Calculated properties

H_i defect in amorphous In-Sn-Zn oxide, cation ratio In:Sn:Zn = 1:1:1, realization no. 6 of the 150-atom cell, electron chemical potential at the CBM, atomic reference ½H<sub>2</sub>; HISS (remark: a learned potential made the glass; the activation energy is too high, to judge by measurements on In-Ga-Zn oxides); lowest formation energy plus long-range migration barrier (charge +1) 0.38 eV